crystal & system & method & remark & result \\
\hline
dried amorphous SiO2 surface exposing strained Si sites (free OH density 1.4 nm⁻²) & reaction C6H6N* + H2 → aniline + H* at a full inhibitor layer of aniline (bound by aniline → C6H6N* + H*; 1.4 per nm²), A = 1.45 nm² per cell & HSE06-D3(BJ)//r²SCAN+rVV10 & r2SCAN+rVV10 missed its lab check on layers' densities and losses; a higher saddle may lie on the way; a lower path may exist; one patch of a glass that a learned potential made; the slab has a lower form & energy barrier with respect to the adsorbed state 2.31 eV; ETS relative to the separated reactants 2.23 eV \\
clean (110) facet of Mo & reaction MoF6 → MoF4* + F* + F* at a full inhibitor layer of acetylacetone (enol) (bound by Hacac → C5H7O2* + ½ H2; 3.3 per nm²), A = 1.54 nm² per cell & r²SCAN+rVV10 & not checked against measurements; the adsorbed precursor is ionized, so this holds only at about one per cell; the inhibitors move aside, over an unknown barrier & energy barrier with respect to the adsorbed state 0.21 eV \\